First-principles data

NbTa<sub>3</sub>K<sub>4</sub>S<sub>12</sub> in R3m, rhombohedral | MS2 | volume: 23.4 Å³ per atom
AlGaNP(11-20) in P3m1, trigonal, 3.5 Å thick layer | PET-MAD-S 1.6 (machine-learned potential) | surface energy: 0.39 J/m²
AlB2-type CrB<sub>2</sub> | GGA-PBEsol | resistivity times mean free path, ρλ (mean over directions): 5.938 10⁻¹⁶ Ω m² | resistivity times mean free path, ρλ (in the basal plane): 6.966 10⁻¹⁶ Ω m² | resistivity times mean free path, ρλ (along c): 4.585 10⁻¹⁶ Ω m²
AgIn in P-6m2, (11-20) surface, 8.1 Å film | WC (remark: doubtful: it includes the strain energy of another functional's geometry) | surface energy: 0.63 J/m²
Lu<sub>2</sub>PBi in R-3m, rhombohedral | MACE-MPA-0 (machine-learned potential) | volume: 24.9 Å³ per atom
β-AlGaO<sub>3</sub>(001) in C2/m, monoclinic, 22.4 Å thick layer | PBE+D4 | electron affinity: 5.72 eV
BN, Si<sub>N</sub> in a sheet, 1 out of 16 | DFT-LDA | net spin moment of the cell: 1 μB | largest spin moment on one atom: 0.773 μB
CSi<sub>3</sub> in P-4m2, tetragonal, As<sub>C</sub>, 25% As-doped | GGA-PBEsol | density of states within about 0.4 eV of the Fermi level: 0.156 states/eV per atom
Te<sub>2</sub>S in C2, monoclinic, P<sub>Te</sub>, 1 out of 16 | GGA-PBEsol | lattice constant a: 7.000 Å | lattice constant b: 4.195 Å | lattice constant c: 5.417 Å | mean distance from the doped site to its nearest neighbour: 2.119 Å | change in volume per atom: -2.994 %
NiCoB(110) in Fmmm, orthorhombic, 3.6 Å thick layer | GGA-PBEsol | mean distance to the nearest neighbour: 1.937 Å | distance between the film's outermost nuclei: 2.505 Å | shortest distance between two atoms: 1.850 Å
Pd<sub>2</sub>GeSi in Pmc2<sub>1</sub>, orthorhombic | optB86b-vdW (remark: doubtful: it includes the strain energy of another functional's geometry) | formation energy: -0.48 eV per atom
Hf<sub>2</sub>Se<sub>3</sub>S in P-3m1, trigonal | PBE+D3(BJ) | formation energy: -1.42 eV per atom
WGeSi in I4mm, tetragonal | PET-OMat-S (machine-learned potential) | shear modulus (Hill average): 139.0 GPa | Young's modulus (Hill average): 335.0 GPa | elastic constant C11: 328.0 GPa | elastic constant C12: 137.4 GPa | elastic constant C13: 91.40 GPa | elastic constant C33: 410.2 GPa
BiSbSeTe<sub>2</sub> in C2/m, monoclinic, 2D sheet, 1-layer slab | HSE | calculated smallest direct gap: 1.396 eV
TiNbRu4Al2 in R-3m, (10-10) surface, 6.3 Å film | r²SCAN | work function: 4.19 eV
Y<sub>2</sub>GeSiO<sub>7</sub> in Cm, monoclinic | GGA-PBE | formation energy: -2.92 eV per atom